1. trigonal C1 F2 Ti2 [#164]: r2SCAN+D3(BJ) heat of formation -2.4 eV per atom
2. monoclinic In5 Ir2 [#15]: HSE (remark: doubtful: it includes the strain energy of another functional's geometry) heat of formation -0.3 eV per atom
3. trigonal F1 Ga1 S1 [#156]: SevenNet-l3i5+D3(BJ) (machine-learned potential) heat of formation -1.5 eV per atom
4. monoclinic Ba1 P1 Sb2 [#12]: HSE heat of formation -0.6 eV per atom
5. rhombohedral Ag1 C1 N1 O1 [#148]: GGA-PBEsol heat of formation 0.3 eV per atom
6. rhombohedral I2 Mg2 Se1 [#166], ultrathin sheet, 1-layer slab: r2SCAN+D3(BJ) heat of formation -1.4 eV per atom
7. monoclinic Bi1 Cu1 Sn1 Te3 [#11]: vdW-DF2 (remark: doubtful: it includes the strain energy of another functional's geometry) heat of formation 0.1 eV per atom
8. MoCoNi2Si5 [Imm2]: MS1 (remark: doubtful: it includes the strain energy of another functional's geometry) heat of formation -0.2 eV per atom